When C2/m BiSe2(10-1) on I4/m Ga2Te5(100) is calculated with r2SCAN+rVV10, the work of separation (WoS) is 0.260 J/m^2, the shortest film–substrate distance is 2.57 Å and the interfacial dipole shift is 0.0866 eV. When a MnF$_{2}$(110)/RuAl$_{2}$(111) stack is calculated with r2SCAN+rVV10, the work of separation (WoS) is 1.09 J/m^2, the shortest film–substrate distance is 1.79 Å and the interfacial dipole shift is 0.314 eV.